First-principles data

Compound  Case  Functional  Stiffened longitudinal acoustic velocity along c [km s⁻¹]
wurtzite AlN with Zn on 25% of the cation sites and Ta on 12.5% of the cation sites  stress-free, one quasi-random Al30Zn12Ta6N48 cell  PBEsol  7.47
w-Al0.75Sc0.25N:Gd with Gd at 2.08% of cation sites  fully relaxed, single Al35Sc12GdN48 SQS  r2SCAN  9.11